DFT results

[DFT (LDA)] single GeS sheet adopting the SnS crystal structure, at -1% biaxial strain, in a form with the polar displacement turned along the zigzag axis, on the polar form's lattice (remark: not checked against measurements): total-energy difference E − E(polar) = 59.87 meV per 4-atom cell
[r2SCAN+rVV10] an SnS-type monolayer of SnS, in a form with the polar displacement turned along the zigzag axis, on the polar form's lattice (remark: not checked against measurements): total-energy difference E − E(polar) = 114.15 meV per 4-atom cell
[DFT-r2SCAN] single GeSe sheet adopting the SnS crystal structure, at +4% strain along the armchair axis with the other axis held, in a form with no polar shift, on the polar form's lattice (remark: not checked against measurements): total-energy difference E − E(polar) = 975.75 meV per 4-atom cell
[DFT-PBEsol] single SnSe sheet adopting the SnS crystal structure, in a form with no polar shift, on its own relaxed lattice (remark: not checked against measurements; it has no polar well): total-energy difference E − E(polar) = 0.00 meV per 4-atom cell
[HSE06 on r2SCAN+rVV10 geometries] single SnTe sheet adopting the SnS crystal structure, paraelectric structure with the lattice parameters of the polar phase, at a biaxial strain of -1% (remark: not checked against measurements; rough at this method's coarser settings): total-energy difference E − E(polar) = 8.90 meV per 4-atom cell